Within PBEsol, In2PAs (No. 31) is found to have a length of lattice vector a of 4.222 Å, a b-axis length of 7.310 Å, a unit-cell edge length c of 6.924 Å, a crystal density of 5.215 g/cm³, a ⟨dNN⟩ of 2.566 Å and a mean nearest-neighbour (NN) distance of indium for a coordination number of 4 of 2.590 Å. Within MACE-MPA-0 (machine-learned potential), the (0001) surface of PaPt3 (No. 194) (film 5.0 angstroms in thickness) is found to have an E_surf of 1.24 J m-2. Within PBE+D3(BJ), SnPtS2Se2 (Pm) (remark: doubtful) is found to have a static εr of 22.4. Within PBE, In2AlGaP4 (No. 8) is found to have a K0 of 69 GPa. A film with its surfaces parallel to the (001) planes of VSi2 (slab thickness of about 10 Å) was studied in rVV10, where its work function φ equals 4.32 eV. Within PBEsol, MgZn5O6 (No. 156) is found to have a length of lattice vector a of 3.241 Å and a unit-cell edge length c of 15.56 Å. A N-for-O substitution (NO) in Li2O (No. 166) (25% N doping, +2% biaxial strain in the (111) plane) was studied in rSCAN, where its total magnetization of the cell equals 1 Bohr magnetons and its largest local magnetic moment (spin contribution) equals 0.648 Bohr magnetons. Within PET-OMat-S (machine-learned potential), NbMoAs4 (No. 12) is found to have a formation energy from the elements of -0.17 eV per atom.